{"formula": "the gas-phase dissociative electron attachment e⁻ + LaCl3(NHMe2) → LaCl2(NHMe2)⁻ + Cl", "xc": "CCSD(T)//ωB97X-D3(BJ)", "remark": "not checked against measurements; spin-contaminated", "thermochemical threshold at 0 K [eV]": 4.78}
{"formula": "gas-phase dissociative ionization e⁻ + MgCp(iPr) → MgCp⁺ + iPr + 2 e⁻", "xc": "CCSD(T)//ωB97X-D3(BJ)", "remark": "not checked against measurements", "thermochemical threshold at 0 K [eV]": 8.84}
{"formula": "gas-phase dissociative ionization e⁻ + VH(NHMe)3 → VH(NHMe)2 + NHMe⁺ (rearranged) + 2 e⁻", "xc": "r2SCAN-D4//ωB97X-D3(BJ)", "remark": "not checked against measurements", "thermochemical threshold at 0 K [eV]": 9.39}
{"formula": "gas-phase dissociative electron attachment e⁻ + MnCp(CO)2(N2) → Mn(CO)2(N2) + Cp⁻", "xc": "PBE0-D3(BJ)//ωB97X-D3(BJ)", "remark": "not checked against measurements; the double hybrid and the other functionals disagree", "thermochemical threshold at 0 K [eV]": 2.28}
{"formula": "the gas-phase dissociative electron attachment e⁻ + MoF5(hmds) → MoF5 + hmds⁻", "case": "hmds: bis(trimethylsilyl)amido", "xc": "PBE0-D3(BJ)//ωB97X-D3(BJ)", "remark": "not checked against measurements", "thermochemical threshold at 0 K [eV]": -0.07}
{"formula": "gas-phase dissociative ionization e⁻ + La(NH2)(NMe2)2 → La(NH2)(NMe2) + NMe2⁺ (rearranged) + 2 e⁻", "xc": "ωB97M-V//ωB97X-D3(BJ)", "remark": "not checked against measurements", "thermochemical threshold at 0 K [eV]": 9.28}
{"formula": "gas-phase dissociative ionization e⁻ + GeMe3(OSiH3) → GeMe3⁺ + SiH3O + 2 e⁻", "xc": "CCSD(T)//ωB97X-D3(BJ)", "remark": "not checked against measurements", "thermochemical threshold at 0 K [eV]": 11.29}
{"formula": "gas-phase dissociative electron attachment e⁻ + Te(tBu)Cl → Te(tBu)⁻ + Cl", "xc": "ωB97M-V//ωB97X-D3(BJ)", "remark": "not checked against measurements", "thermochemical threshold at 0 K [eV]": 0.96}
{"formula": "gas-phase dissociative electron attachment e⁻ + BCl2(hfac) → BCl(hfac)⁻ + Cl", "case": "hfac: hexafluoroacetylacetonato", "xc": "ωB97M-V//ωB97X-D3(BJ)", "remark": "not checked against measurements", "thermochemical threshold at 0 K [eV]": 0.47}
{"formula": "gas-phase ion-pair formation e⁻ + Hf(NHtBu)(OMe)3 → Hf(NHtBu)(OMe)2⁺ (rearranged) + OCH3⁻ + e⁻", "xc": "ωB97M-V//ωB97X-D3(BJ)", "remark": "not checked against measurements", "thermochemical threshold at 0 K [eV]": 9.17}
{"formula": "gas-phase dissociative electron attachment e⁻ + ZnMePh → ZnMe⁻ + Ph", "xc": "CCSD(T)//ωB97X-D3(BJ)", "remark": "not checked against measurements", "thermochemical threshold at 0 K [eV]": 2.91}
{"formula": "gas-phase dissociative ionization e⁻ + Rh(iPr-amd)(C2H4) → Rh(iPr-amd) + C2H4⁺ + 2 e⁻", "case": "iPr-amd: N,N'-diisopropylacetamidinato", "xc": "ωB97M-V//ωB97X-D3(BJ)", "remark": "not checked against measurements; a ground state's spin is unsure; spin-contaminated", "thermochemical threshold at 0 K [eV]": 12.04}
{"formula": "the gas-phase dissociative ionization e⁻ + GaCl2(hfac) → GaCl2⁺ + hfac + 2 e⁻", "case": "hfac: hexafluoroacetylacetonato", "xc": "B2GP-PLYP-D3(BJ)//ωB97X-D3(BJ)", "remark": "not checked against measurements", "thermochemical threshold at 0 K [eV]": 12.76}
{"formula": "gas-phase ion-pair formation e⁻ + NbPhF4 → NbF4⁻ + Ph⁺ + e⁻", "xc": "r2SCAN-D4//ωB97X-D3(BJ)", "remark": "not checked against measurements", "thermochemical threshold at 0 K [eV]": 9.72}
{"formula": "gas-phase dissociative electron attachment e⁻ + InMe3(NCMe) → InMe3⁻ + MeCN", "case": "NCMe: acetonitrile", "xc": "CCSD(T)//ωB97X-D3(BJ)", "remark": "not checked against measurements", "thermochemical threshold at 0 K [eV]": 0.20}
{"formula": "gas-phase dissociative ionization e⁻ + Ni(vtms)(CO)3 → Ni(vtms)(CO)2 + CO⁺ + 2 e⁻", "case": "vtms: vinyltrimethylsilane", "xc": "ωB97M-V//ωB97X-D3(BJ)", "remark": "not checked against measurements", "thermochemical threshold at 0 K [eV]": 14.77}
{"formula": "gas-phase ion-pair formation e⁻ + Ti(NMe2)3(SMe) → Ti(NMe2)3⁺ + SMe⁻ + e⁻", "xc": "PBE0-D3(BJ)//ωB97X-D3(BJ)", "remark": "not checked against measurements", "thermochemical threshold at 0 K [eV]": 7.23}
{"formula": "gas-phase dissociative ionization e⁻ + Fe(chd)(CO)3 → Fe(CO)3⁺ + chd + 2 e⁻", "case": "chd: 1,3-cyclohexadiene", "xc": "r2SCAN-D4//ωB97X-D3(BJ)", "remark": "not checked against measurements", "thermochemical threshold at 0 K [eV]": 10.58}
{"formula": "the gas-phase dissociative ionization e⁻ + FeCpEt(CO)2 → FeCpEt(CO) + CO⁺ + 2 e⁻", "xc": "B2GP-PLYP-D3(BJ)//ωB97X-D3(BJ)", "remark": "not checked against measurements; a ground state's spin is unsure", "thermochemical threshold at 0 K [eV]": 15.73}
{"formula": "gas-phase dissociative ionization e⁻ + MgPhCl → MgPh⁺ + Cl + 2 e⁻", "xc": "PBE0-D3(BJ)//ωB97X-D3(BJ)", "remark": "not checked against measurements", "thermochemical threshold at 0 K [eV]": 11.35}
{"formula": "gas-phase dissociative electron attachment e⁻ + GeCpMe3 → GeCpMe2⁻ + CH3", "xc": "r2SCAN-D4//ωB97X-D3(BJ)", "remark": "not checked against measurements", "thermochemical threshold at 0 K [eV]": 1.43}
{"formula": "gas-phase ion-pair formation e⁻ + W(CO)5(SMe2) → W(CO)4(SMe2)⁻ + CO⁺ + e⁻", "xc": "B2GP-PLYP-D3(BJ)//ωB97X-D3(BJ)", "remark": "not checked against measurements", "thermochemical threshold at 0 K [eV]": 14.52}
{"formula": "gas-phase dissociative ionization e⁻ + La(OH)(OiPr)2 → La(OiPr)2 + OH⁺ + 2 e⁻", "xc": "PBE0-D3(BJ)//ωB97X-D3(BJ)", "remark": "not checked against measurements", "thermochemical threshold at 0 K [eV]": 17.88}
{"formula": "gas-phase dissociative ionization e⁻ + YCl3(NHMe2) → YCl3⁺ + HNMe2 + 2 e⁻", "xc": "CCSD(T)//ωB97X-D3(BJ)", "remark": "not checked against measurements", "thermochemical threshold at 0 K [eV]": 12.48}
{"formula": "gas-phase dissociative ionization e⁻ + Ti(C5Me5)H3 → TiH3⁺ (rearranged) + C5Me5 + 2 e⁻", "xc": "ωB97M-V//ωB97X-D3(BJ)", "remark": "not checked against measurements", "thermochemical threshold at 0 K [eV]": 10.86}
{"formula": "gas-phase dissociative ionization e⁻ + Ru(acac)2(cod) → Ru(acac)2 + cod⁺ + 2 e⁻", "case": "acac: acetylacetonato, cod: 1,5-cyclooctadiene", "xc": "PBE0-D3(BJ)//ωB97X-D3(BJ)", "remark": "not checked against measurements", "thermochemical threshold at 0 K [eV]": 10.51}
{"formula": "gas-phase dissociative electron attachment e⁻ + Ti(NMe2)(OH)3 → Ti(OH)3⁻ + NMe2", "xc": "CCSD(T)//ωB97X-D3(BJ)", "remark": "not checked against measurements", "thermochemical threshold at 0 K [eV]": 2.92}
{"formula": "gas-phase dissociative ionization e⁻ + Zr(NMe2)2(OH)2 → Zr(NMe2)(OH)2 + NMe2⁺ (rearranged) + 2 e⁻", "xc": "r2SCAN-D4//ωB97X-D3(BJ)", "remark": "not checked against measurements", "thermochemical threshold at 0 K [eV]": 9.41}
{"formula": "the gas-phase dissociative ionization e⁻ + Zr(NH2)2(NMe2)2 → Zr(NH2)2(NMe2) + NMe2⁺ (rearranged) + 2 e⁻", "xc": "B2GP-PLYP-D3(BJ)//ωB97X-D3(BJ)", "remark": "not checked against measurements", "thermochemical threshold at 0 K [eV]": 9.55}
{"formula": "gas-phase dissociative electron attachment e⁻ + AsMe2(OSiMe3) → AsMe(OSiMe3)⁻ + CH3", "xc": "CCSD(T)//ωB97X-D3(BJ)", "remark": "not checked against measurements", "thermochemical threshold at 0 K [eV]": 1.77}
{"formula": "gas-phase dissociative ionization e⁻ + Mg(SMe)2 → Mg(SMe) + SMe⁺ (rearranged) + 2 e⁻", "xc": "PBE0-D3(BJ)//ωB97X-D3(BJ)", "remark": "not checked against measurements", "thermochemical threshold at 0 K [eV]": 11.05}
{"formula": "the gas-phase ion-pair formation e⁻ + HfCl2(NMe2) → HfCl2⁻ + NMe2⁺ (rearranged) + e⁻", "xc": "B2GP-PLYP-D3(BJ)//ωB97X-D3(BJ)", "remark": "not checked against measurements", "thermochemical threshold at 0 K [eV]": 8.59}